DFT results

According to DFT-PBEsol, As at the Σ3 (110) twist grain boundary in bcc Mo (one solute atom per 0.84 nm²) (remark: the same calculation in r2SCAN missed its lab check) has a segregation energy from a substitutional site in bulk Mo (negative if bound) (most stable site) of -0.29 eV.

At the DFT-PBEsol level, Rh at the coincidence boundary between Mo (001) and TiN (001) (interfacial solute density of one atom per 0.79 nm², 8:9 surface cells in coincidence at 45°, TiN side strained by -0.7% and -0.7%) (remark: not checked against measurements; an idealized interface, with no sites tried inside the TiN) shows a segregation energy from a substitutional site in bulk Mo (negative if bound) (most stable site) of -2.39 eV.